First-principles data

Ta₃Mo₅ (#123), neutral vacancy on the Ta sublattice (site 2 of 2), 32-atom cell; r2SCAN; density of states within about 0.4 eV of the Fermi level: 0.680 states/eV per atom
Ba₆Pt₂Au (#162); HSE06; density of states within about 0.4 eV of the Fermi level: 0.590 states/eV per atom
Co₂Al₃ (#139), neutral vacancy on the Al sublattice (next to 9 Al and 5 Co), 25-atom cell; HSE06; density of states within about 0.4 eV of the Fermi level: 0.318 states/eV per atom; spin polarisation near the Fermi level: -11.45 %; net spin moment of the cell: 6.459 μB; largest spin moment on one atom: 1.059 μB
Fe₃CoNi₄ (#160), Cu at the Ni position (site 3 of 4), 6.25% Cu; BEEF-vdW; density of states within about 0.4 eV of the Fermi level: 1.162 states/eV per atom; spin polarisation near the Fermi level: -42.08 %; net spin moment of the cell: 45.07 μB; largest spin moment on one atom: 2.498 μB